| compound | space group | system | theory | result |
|---|---|---|---|---|
| CsRbSiTe2S | C2/m | - | r²SCAN+rVV10 | electrons per atom (filled shells, Cs 5p) 6.0; band centre from the valence band top (filled shells, Cs 5p) -8.13 eV; electrons per atom (filled shells, Rb 4p) 6.0; band centre from the valence band top (filled shells, Rb 4p) -10.92 eV; electrons per atom (filled shells, Si 3p) 2.3; electrons per atom (filled shells, Te 5s) 1.8 |
| Na2CuScF7 | Pnma | - | r²SCAN+U | field gradient Vzz (Cu) 24.2 ×10²¹ V/m²; field gradient's asymmetry (Cu) 0.79; quadrupole coupling size (Cu) 129 MHz; highest NQR line (Cu) 70.6 MHz; field gradient Vzz (Sc) 3.17 ×10²¹ V/m²; field gradient's asymmetry (Sc) 0.62 |
| CaMg2Zn2Sn2 | R-3m | - | DFT-r2SCAN | mean Bader charge (Ca) 1.38 e; mean Bader charge (Mg) 1.53 e; mean Bader charge (Zn) -0.66 e; mean Bader charge (Sn) -1.56 e |
| TlPbCuBr4 | P21/m | - | r²SCAN+rVV10 | quadrupole coupling size (Cu) 6.14 MHz; highest NQR line (Cu) 3.29 MHz |
| La3PdAu2 | Cmmm | - | DFT-r2SCAN | electrons per atom (filled shells, Au 5d) 9.5; band centre from the Fermi level (filled shells, Au 5d) -4.90 eV |
| Zn2FeWO6 | P21/c | - | r²SCAN+U | hole mass (along b) 16 m_e; hole mass (at 14° from the normal to the ab plane) 30 m_e; hole mass (at 14° from a) 45 m_e |
| Mg2Ti2Pt3 | R3m | - | DFT-r2SCAN | interband onset 0.34 eV; plasmonic quality −ε1/ε2 at 633 nm 0.29; sunlight absorbed by an opaque piece 41 %; daylight through a 10 nm film 28 %; width of hyperbolic range 0.00 eV; mean interband ε2 from 800 to 2500 nm 50 |
| La2Ir4ZnP3 | P-4m2 | recoil-free γ-ray resonance absorption by iridium-193 | DFT-r2SCAN | mean isomer shift against Ir metal -0.16 mm/s |
| Cs2Ca3(SO4)4 | P21/c | - | DFT-r2SCAN | hole mass (along b) 13 m_e; hole mass (normal to the bc plane) 14 m_e |
| MgP2 | Cmce | - | DFT-r2SCAN | electrons per atom (filled shells, P 3p) 3.9; band centre from the valence band top (filled shells, P 3p) -3.47 eV |
| La3In | P63/mmc | - | DFT-r2SCAN | resistivity times mean free path along worst axis 33.0 ×10⁻¹⁶ Ω m²; spin polarisation of current -19 % |
| MgRh2Ga5 | Immm | - | DFT-r2SCAN | states at the Fermi level 0.33 per eV per atom |